Calculated properties

Formula  Space group  System  Functional  Theoretical band gap E<sub>g</sub> [eV]
CaZn2GaAl  I-4m2  (100) surface, 6.1 Å film  HSE06  0.00
La<sub>8</sub>Zn  I4/mmm, #139  (1 1 0) face, 15.1 Å thick layer  HSE06  0.00